Calculated properties

With PET-OMAD-S (machine-learned potential), we obtain for rock-salt magnesium monosulfide (biaxial ε∥ = -2%, (001) plane) a strain energy of 7.703 meV atom⁻¹ and a ⟨σ∥⟩ (tension positive) of -3.749 GPa.
With GGA-PBEsol, we obtain for a sheet of germanium(II) selenide (GeSe) (ε_biax = +1.5% in plane) a strain energy of 3.173 meV atom⁻¹ and a mean normal membrane stress (tension positive) of 0.953 N/m.
With PBE+D3(BJ), we obtain for trigonal MoSSe (P3̄m1, #164) a ΔHf of -0.84 eV atom⁻¹.
Calculations on orthorhombic In₂AlAsSb₂ (Imm2, #44) (biaxial ε∥ = -1.5%, (001) plane) with LDA (remark: doubtful: the gap is so narrow that the bands may be crossed or inverted) yield a computed minimum direct band gap of 0.065 eV.
Calculations on orthorhombic ZrNbTa₂Si₄ (Pmmm, #47) with PET-OMat-S (machine-learned potential) yield a wavenumber of the lowest-lying optical phonon at the Brillouin zone centre (negative if imaginary) of -69.16 cm^-1.
With GGA-PBE, we obtain for rhombohedral Mg₂SnGeO₆ (R3, #146) a ΔHf of -2.06 eV atom⁻¹.
With GGA-PBE, we obtain for a sheet of CdSn₅O₆ (remark: doubtful) an ionization potential of 4.50 eV.
With GGA-PBEsol, we obtain for trigonal HfZrSiO₆ (P3m1, #156) (in the unit cell of HfZrTiO₆) a computed minimum direct band gap of 2.411 eV.
Calculations on tetragonal K₂PtF₄ (I4/mmm, #139) with GGA-PBEsol yield an average volume per atom of 17.8 A^3/atom.
Calculations on Zr5C2N3 (R-3m) (-2.25% biaxial strain in the (0001) plane, other dimensions held) with PET-MAD-S 1.6 (machine-learned potential) yield a strain energy of 21.44 meV atom⁻¹ and a ⟨σ∥⟩ (tension positive) of -12.69 GPa.
Calculations on trigonal YScGaN₃ (P3m1, #156) with PET-OMAD-S+D3(BJ) (machine-learned potential) yield a polycrystalline shear modulus in the Voigt-Reuss-Hill approximation of 88.18 GPa, a modulus of elasticity (Hill average) of 229.8 GPa, an elastic modulus C11 of 349.3 GPa, an elastic modulus C12 of 141.8 GPa, an elastic modulus C13 of 99.29 GPa and an elastic modulus C33 of 372.4 GPa.
Calculations on HfGeSiO6 (P2) with MACE-MPA-0 (machine-learned potential) yield an average volume per atom of 18.3 A^3/atom.
Calculations on a sheet of BiSbTe₃ with GGA-PBEsol yield an electron affinity (EA) of 4.36 eV.
Calculations on rhombohedral ordered In₀.₅Ga₀.₅As (R3̄m, #166) (in the unit cell of InGaTe₂) with GGA-PBEsol yield an in-plane ρ0 × λ (⊥ c) of 9.181 10⁻¹⁶ Ω m² and a product of resistivity and electron mean free path along the c direction of 9.595 10⁻¹⁶ Ω m².
With MACE-MPA-0 (machine-learned potential), we obtain for monoclinic Pb₂HgZnS₄ (Cm, #8) a wavenumber of the lowest-lying optical phonon at the Brillouin zone centre (negative if imaginary) of 15.06 cm^-1.
Calculations on hexagonal Y₂SeTe₂ (P6̄m2, #187) with GGA-PBEsol yield a computed minimum direct band gap of 1.347 eV.